{"formula": "WNi3Cd2", "sg": "P4/mmm, #123", "xc": "SevenNet-0 (machine-learned potential)", "elastic tensor component C44 [GPa]": 51.36, "isotropic Poisson ratio (VRH)": 0.371, "aggregate compressional wave velocity V_P [km s⁻¹]": 4.166, "shear sound speed (polycrystalline) [km s⁻¹]": 1.887, "Debye temperature Θ_D from the average sound velocity [K]": 259.5}
{"formula": "ZrPtS2Te2", "sg": "P3m1, #156", "xc": "rev-vdW-DF2", "bulk modulus K [GPa]": 32}
{"formula": "LuIr3B2", "sg": "P6/mmm, #191", "xc": "OFR2", "calculated bandgap energy [eV]": 0.00}
{"formula": "Au2HgSiS3Te", "sg": "Cm, #8", "xc": "r2SCAN", "m_h* (harmonic average over directions) [mₑ]": 0.465}
{"formula": "BaCu2Al", "sg": "R-3m, #166", "case": "uniaxial strain ε = +1.5% along [0001]", "xc": "r2SCAN", "mean density of states in a window of roughly ±0.2 eV centred on E_F [states/eV per atom]": 0.471, "mean magnitude of the group velocity on the Fermi surface [10⁵ m/s]": 6.160, "strain energy [meV per atom]": 1.218, "uniaxial normal stress (compression negative) [GPa]": 1.214}
{"formula": "Hf2V3Pt", "sg": "R-3m", "case": "+0.75% uniaxial strain along [0001]", "xc": "r2SCAN", "mean transverse strain ε_trans [%]": -0.252}
{"formula": "ordered Hf0.5Zr0.5Cu", "sg": "P4mm, #99", "xc": "r2SCAN", "a [Å]": 3.273, "lattice parameter c [Å]": 6.345, "crystal density [g/cm³]": 9.696, "mean NN distance [Å]": 2.693}
{"formula": "Sr2LaTaO6", "sg": "C2/m", "case": "on the lattice of Ba2LaTaO6", "xc": "DD-r2SCANH", "calculated bandgap energy [eV]": 6.09}